| Formula | System | Theory | Remark | Result |
|---|---|---|---|---|
| baddeleyite-type hafnia | H at an interstitial site paired with an O self-interstitial, net spin 1 μB at charge +2 and 0 μB at charge +1, in a metastable form at charge +1 | r2SCAN + one-dimensional multiphonon theory with HSE06 coupling | the pair isn't bound at some charges; one vibration describes it poorly; one charge is only metastable; the host also self-traps holes; from an extrapolated curve; such values missed their lab check badly, and real capture can be far faster | direct multiphonon capture cross-section at 300 K (hole capture at charge +1) 1.5e-21 cm² |
| dissociation of adsorbed CH₃CH₂OH into adsorbed CH₂CH₂OH and H on Cl-precovered Ru(0001) (5.9 Cl atoms per nm²) | 1.02 nm² cell | harmonic transition-state theory on r2SCAN+rVV10//rev-vdW-DF2 | the same calculation in rev-vdW-DF2 missed its lab check on clean surfaces' barriers; the barrier may be too high, as the path starts above the reactants' lowest state | log10 of the forward rate constant in s⁻¹ (200 °C) 4.4; log10 of the forward rate constant in s⁻¹ (300 °C) 5.6; log10 of the forward rate constant in s⁻¹ (400 °C) 6.4; log10 of the backward rate constant in s⁻¹ (300 °C, per site at unit coverages) 7.8 |